With r2SCAN+rVV10, we obtain for the band of the rock of CH3 bonded to C (the highest in wavenumber of 3 such; 4 modes per cell) at the reacting site after the step O-H* + Mo(NtBu)2(NMe2)2 → O-Mo(NtBu)2(NMe2)* + HNMe2 on α-cristobalite SiO2(101) with 4.9 single silanols per nm² (1.6 nm² cell) (remark: not checked against measurements; the product may have lower forms) an infrared intensity (per cell, field normal to the surface) of 22 km/mol.
With r2SCAN+rVV10, we obtain for the band of the antisymmetric B-H stretch of BH3 bonded to Si (one mode per cell) at the reacting site after the step B2H6(g) → BH3* + BH3(g) (at two neighbouring top atoms (bare Si and bare Si)) on otherwise H-covered Si(111) (1.2 nm² cell) (remark: not checked against measurements; the product may have lower forms) an infrared intensity (per cell, field normal to the surface) of 2.7 km/mol.
Calculations on the band of the symmetric N-H stretch of NH2 bonded to two Ru (one mode per cell) at the reacting site before the step NH2* → NH* + H* (earlier: NH2 is adsorbed alone) on clean Ru(0001) surface (A<sub>cell</sub> = 1.0 nm²) with PBEsol (remark: not checked against measurements) yield an infrared intensity (per cell, field normal to the surface) of 1.9 km/mol.
Calculations on the band of the bend of CH bonded to two C and Ru (mixed with the skeletal bend at CH bonded to two C and Ru; the 4th highest in wavenumber of 4 such; 6 modes per cell) at the reacting site after the step N-H* + Ru(EtCp)(dmpd) → N-Ru(EtCp)* + Hdmpd (dmpd = 2,4-dimethylpentadienyl) on β-Si<sub>3</sub>N<sub>4</sub>(0001) with NH<sub>2</sub> and NH coverages of 6.0 and 6.0 nm⁻² (A<sub>cell</sub> = 1.5 nm²) with r2SCAN+rVV10 (remark: not checked against measurements; the product may have lower forms) yield an infrared intensity (per cell, field normal to the surface) of 37 km/mol.
Calculations on the band of the bend of OH bonded to two Al (the 3rd highest in wavenumber of 4 such; one mode per cell) at the reacting site after the step O-SiMe3* + AlMe3 → O-AlMe2* + SiMe4 (earlier: SiMe3(NMe2) binds at O-H and loses NMe2 as HNMe2) on hydroxylated alpha-Al<sub>2</sub>O<sub>3</sub> (0001) carrying 15.3 × 10¹⁴ bridging OH/cm² (A<sub>cell</sub> = 1.4 nm²) with r2SCAN+rVV10 (remark: not checked against measurements; the product may have lower forms; less sure, as it couples to atoms that were held) yield an infrared intensity (per cell, field normal to the surface) of 4.1 km/mol.